Calculations on rhombohedral Eu₆O₁₂Os (R3̄) with r2SCAN meta-GGA yield a saturation magnetisation μ_0M_s of 1.63 T and a spin polarization of the density of states at the Fermi level of 100 %.

With r²SCAN+rVV10, we obtain for monoclinic Ag₂Br₆Cs₂Pb (C2/m) a first-neighbor distance r(Ag–Br) of 2.56 Å, a first-neighbor distance r(Pb–Br) of 2.98 Å and a first-neighbor distance r(Cs–Br) of 3.63 Å.

With r2SCAN meta-GGA, we obtain for monoclinic CuNbO₃ (C2/m) a ⟨V_Bader⟩(Cu) of 16.1 Å^3, a ⟨V_Bader⟩(Nb) of 9.3 Å^3 and a ⟨V_Bader⟩(O) of 14.5 Å^3.

With r2SCAN meta-GGA, we obtain for Fe5Al2 (R-3m) a fractional change in magnetic moment per fractional change in volume of 0.93 and an incompressibility K of 138 GPa.

Calculations on YAg2Zn (Cmcm) with r2SCAN meta-GGA yield a principal EFG component Vzz at the Y site of -3.82 ×10²¹ V/m², an Y quadrupolar asymmetry parameter ηQ of 0.10, a principal EFG component Vzz at the Zn site of 4.60 ×10²¹ V/m², a Zn quadrupolar asymmetry parameter ηQ of 0.20, a Zn quadrupolar coupling constant CQ (absolute value) of 13.6 MHz and a frequency of the uppermost Zn NQR line of 4.04 MHz.

With r²SCAN + SOC, we obtain for monoclinic CsO₂Sb (C2/c) a spin-splitting energy ΔE (VB) of 0.00 meV, a k-linear spin-splitting coefficient of the valence band of 0.00 eV Å, a spin splitting of the conduction band of 0.00 meV and a conduction-band spin-splitting coefficient α of 0.00 eV Å.

Calculations on Zr2AuZn3 (Fmmm) with r2SCAN meta-GGA yield a density of states at the Fermi level with spin-orbit coupling of 0.53 per eV per atom.

With r2SCAN meta-GGA, we obtain for Rh3Ir2 (P21/m) a hyperbolic spectral bandwidth Δ(ħω) of 0.00 eV and an average interband ε₂ between 800 and 2500 nm of 68.